Calculated properties

We ran LAK on a (11-20) slab of Pb2SeTe [#166] (6.7 Å film) and found that its electron affinity (EA) is 4.39 eV.
When a (11-20) slab of SnGe2SeTe2 [#156] (4.2 Å film) is calculated with DFT (PBE), the electron affinity (EA) is 3.90 eV.
When a (100) slab of PtPdS2 [#10] (9.2 Å film) is calculated with DFT (PBE), the electron affinity (EA) is 5.24 eV.
When the (100) surface of Ga6P3Sb2As [C2] (6.1 Å film) is calculated with DFT (PBE), the electron affinity (EA) is 4.57 eV.